Computed values

## tetragonal Pb3GeTe8 in P422, no. 89
DFT (PBEsol) results
remark: doubtful: the cell and its end members may not have kept one structure
alloy formation enthalpy from the I4/mcm parent compounds PbTe2 and GeTe2: 6.160 meV/atom